HSE06 run on Sr2ZrTiO6 in Fm-3m finished: calculated Eg^dir = 4.013 eV
PBE0@PBE run on Sb2Te3, sheet finished: calculated Eg^dir = 1.767 eV
r2SCAN run on LiGaSiO4 in I212121, at a pressure of 3 GPa finished: calculated Eg^dir = 4.731 eV
RPBE run on Pb2SnHf3O9 in P-3m1 finished: calculated Eg^dir = 2.260 eV
WC run on orthorhombic BaTiO3 finished: calculated Eg^dir = 2.383 eV; vs experiment: BaTiO3 (P4mm): smallest direct gap 3.05 eV (298 K, optical absorption)
HSE06@PBE run on PbZrO3 in Amm2, biaxially strained by -1.5% in the (100) plane finished: calculated Eg^dir = 3.848 eV
HSE06@PBE run on ordered Sn0.75Ge0.25O2 in Pmmm, biaxially strained by -1% in the (001) plane finished: calculated Eg^dir = 2.776 eV
PBEsol run on LiNbO3 in C2/m finished: calculated Eg^dir = 3.691 eV; vs experiment: LiNbO3 (R3c): smallest direct gap 4.0 eV (single crystal, 298 K, direct transition)